Formula, Case, Functional, Remark, Result
Al(EtCp)I2 adsorbed on Al/Ir-terminated IrAl(110), -, detailed balance with unit sticking on rev-vdW-DF2, this method missed its lab check on binding energies, log10 of the desorption rate constant in s⁻¹ at 200 °C -18.9; log10 of the desorption rate constant in s⁻¹ at 300 °C -12.2; log10 of the desorption rate constant in s⁻¹ at 400 °C -7.5
the gas-phase dissociation WI5 → WI4 + I, -, ωB97M-V//ωB97X-D3(BJ), not checked against measurements, BDE at 0 K 0.93 eV
sigma-3 asymmetric tilt grain boundary (44-5)/(-2-27) with tilt axis [1-10] in fcc Al, -, DFT (r2SCAN), this method missed its lab check, GBE 0.516 J/m2; interfacial excess volume per unit area 0.31 Å
amorphous InGaO_x (In/Ga = 1/1), "O atom (bonded to 1 In and 2 Ga; 2.78 Å from the defect) at an O vacancy holding one H (charge +1; as H on metal; the missing O was bonded to 3 In; nearest metals In at 2.0 Å, In at 2.1 Å, In at 2.5 Å, Ga at 3.2 Å and In at 3.5 Å)", DFT (r2SCAN), such values missed their lab check; a learned potential made the glass, ¹⁷O NMR quadrupolar coupling parameter C_Q 6.19 MHz; η_Q 0.16
ZrSi2-type hafnium disilicide, -, rev-vdW-DF2, -, closest Hf-Si contact 2.695 Å; shortest Si-Si interatomic distance 2.419 Å
"EtSH adsorbed on Co(0001), with a full layer of H in fcc hollows", "coverage 1.19 per nm², intact", r²SCAN+rVV10, -, "deformation energy of the surface 0.00 eV; E_def(adsorbate) 0.00 eV; interaction energy of the strained adsorbate and surface in the distortion/interaction analysis -0.37 eV; E_ads,nl (nonlocal dispersion part of the adsorption energy) -0.27 eV"
amorphous oxide with a metal composition of In:Ga:Zn = 1:3:6, "O atom (bonded to 1 Ga and 2 Zn; 2.81 Å from the defect) at an O vacancy (charge 0; the missing O was bonded to 1 Ga and 2 Zn; nearest metals Zn at 1.6 Å, Ga at 1.6 Å, Zn at 2.2 Å, Zn at 2.6 Å and Ga at 3.3 Å)", LAK on r²SCAN geometries, such values missed their lab check; a learned potential made the glass, ¹⁷O NMR quadrupolar coupling parameter C_Q 3.95 MHz
Re_Mo-V_Te defect pair in a free-standing 2H-MoTe2 monolayer, -, hybrid DFT (HSE06), "may be a broken-symmetry spin state; such sites, shapes and spins missed their lab check", "total spin moment, charge state 0 1 μB"